Computed values

compound, symmetry, case, method, remark, result
Au₂AgMg₃Ca₆, Cmmm, -, HSE06 hybrid DFT, -, ΔE_f -0.3 eV atom⁻¹
Mg₄Ba₃O₇, Immm, -, SevenNet-0 (machine-learned potential), -, minimum optical phonon frequency ω_min at the Γ point (imaginary modes negative) -302.8 cm^-1
ZnCd₃Mg₂Se₆, P-4m2, -, GGA-PBEsol, -, harmonic average of the effective mass of holes over crystal directions 0.293 m0; G_VRH 16.65 GPa; isotropic Young's modulus in the Voigt–Reuss–Hill (VRH) scheme 45.14 GPa; elastic constant C11 80.03 GPa; elastic constant C12 30.94 GPa
BaSrAg2P2, P-3m1, -, r²SCANh, -, calculated E_g 0.8 eV
CoLaAs, I4₁md, on the lattice of LaRhAs, HSE06 hybrid DFT, -, maximum atom-resolved spin moment 1.726 μB
Na₂RbTeF, P4/mmm, -, GGA-PBEsol, -, atomic volume 25 Å^3/atom
Ba2SrNBi, P4/mmm, -, GGA-PBEsol, -, atomic volume 31 Å^3/atom
Al₈AuPt₃, Pm-3m, -, HSE06 hybrid DFT, without LO-TO splitting, maximum zone-center phonon frequency (no LO-TO splitting) 324 cm^-1
GaCuMg₄, I422, -3% biaxial strain in the (100) plane, HSE06 hybrid DFT, doubtful, E_strained − E_unstrained 2.236 meV per atom
TcRbF₆, Fm-3m, "+3% biaxial strain in the (110) plane, other dimensions held", HSE06 hybrid DFT, doubtful, calculated E_g 2.2 eV
Ta₃As₅, Cmcm, -, r2SCAN meta-GGA, doubtful: this method may have relaxed the cell to another structure than the given one, atomic volume 21 Å^3/atom
Ag₂CaSr, P4/mmm, -, r2SCAN meta-GGA, -, length of lattice vector a 3.826 Å; length of lattice vector c 7.469 Å; ρ_calc 5.216 g/cm3; average nearest-neighbor distance ⟨d_NN⟩ 3.227 Å